| crystal | system | method | remark | result |
|---|---|---|---|---|
| Si(100) (2×1) reconstructed surface with every dimer atom capped by one H | reaction Si-H* + Hf(NEtMe)4 → Si-Hf(NEtMe)3* + HNEtMe (Hf(NEtMe)4 = tetrakis(ethylmethylamido)hafnium), lateral cell area: 1.18 nm² | ωB97M-V//r2SCAN+rVV10 | not checked against measurements | reaction energy (from the separated reactants to the adsorbed products) -0.74 eV; reaction energy (from the separated reactants to the separated products) -0.33 eV; desorption energy of the gaseous product 0.41 eV |
| Ru (0001), bare | reaction Hf(OtBu)4 → C16H35HfO4* + H* (by C-H scission; Hf(OtBu)4 = tetrakis(tert-butoxo)hafnium) at a full inhibitor layer of trimethoxy(propyl)silane (bound by Si(nPr)(OMe)3 → SiC6H15O3* + ½ H2; 1.9 per nm²), lateral cell area: 1.57 nm² | optB88-vdW//r2SCAN+rVV10 | not checked against measurements; the inhibitors move aside, over an unknown barrier | reaction energy (from the separated reactants to the adsorbed products) -0.28 eV |